Calculated properties

| Crystal | Space group | Case | Method | Remark | Result |
|---|---|---|---|---|---|
| ReMoO6 | - | sheet | DFT-PBE | doubtful | density of electronic states g(E) within roughly 0.4 eV on either side of the Fermi level 0.221 states/eV per atom |
| nickel monoaluminide | R-3m | - | DFT-r2SCAN | - | density of electronic states g(E) within roughly 0.4 eV on either side of the Fermi level 0.472 states/eV per atom |
| AlAgCu2 | P2/m | Au incorporated on the Ag sublattice (Au_{Ag}), Au doping level: 25% | DFT (LDA) | - | density of electronic states g(E) within roughly 0.4 eV on either side of the Fermi level 0.285 states/eV per atom |
| Co2Cu | P-3m1 | Fe incorporated on the Co sublattice (Fe_{Co}) (site 1 of 4), Fe doping level: 12.5% | DFT (LDA) | - | density of electronic states g(E) within roughly 0.4 eV on either side of the Fermi level 0.967 states/eV per atom; spin polarization near the Fermi level -39.36 %; M_tot per cell 12.93 μB; highest spin magnetic moment among all atomic sites 2.210 μB |
| Sn2Pb2Si4C5Ge3 | Pm | - | optB86b-vdW | - | density of electronic states g(E) within roughly 0.4 eV on either side of the Fermi level 0.191 states/eV per atom |
| yttrium monoselenide | Immm | - | DFT-PBEsol | - | density of electronic states g(E) within roughly 0.4 eV on either side of the Fermi level 0.473 states/eV per atom; Drude plasma energy ħω_p averaged over directions 6.531 eV; mean ρ_0 × λ over crystal directions 10.47 10⁻¹⁶ Ω m² |
| ordered Sn0.5Ge0.5 | Cm | Sb incorporated on the Ge sublattice (Sb_{Ge}) (site 1 of 5), substitution level 1/15 | DFT-PBEsol | - | density of electronic states g(E) within roughly 0.4 eV on either side of the Fermi level 0.209 states/eV per atom |
| SbGaSe2Te | Pm | - | PBE+D3(BJ) | - | density of electronic states g(E) within roughly 0.4 eV on either side of the Fermi level 0.300 states/eV per atom |